Simulation summary

Crystal, System, Functional, Remark, Bare-substrate work function [eV]
pristine Al(111), "ordered monolayer of the sulfonic acid C18H38O3S (R-SO3H → RSO3* + ½ H2, R = octadecyl), 4.84 × 10¹⁴ molecules/cm², 1 per cell", BEEF-vdW on rev-vdW-DF2 geometries, not checked against measurements, 4.32
pristine Ag(111), "ordered monolayer of the phosphonic acid C10H6F17O3P (R-PO(OH)2 → RPO3* + H2, R = 1H,1H,2H,2H-perfluorodecyl), 2.78 × 10¹⁴ molecules/cm², 1 per cell", optB88-vdW on rev-vdW-DF2 geometries, not checked against measurements; noisy by about 0.05 eV, 4.79